Fe$_8$Mo (I4/mmm)
functional: DFT (r2SCAN)
remark: doubtful
magnetization M: 2.1 μB/atom

AlBa$_3$O$_5$ (I4/mcm)
functional: hybrid DFT (HSE06)
V/N: 17 Å^3/atom

LuLiSTe (R-3m)
functional: DFT-PBEsol
m$_e$*: 0.72 m0

TaMgGe (P4/nmm)
functional: DFT (r2SCAN)
unit-cell edge length a: 3.986 Å
c: 7.008 Å
density: 8.286 g/cm^3
average nearest-neighbour interatomic distance: 2.734 Å